Calculated properties

r²SCAN run on magnesium rhodium silicide Mg2Rh3Si (space group R-3m), (01-12) face finished: vacuum work function = 4.24 eV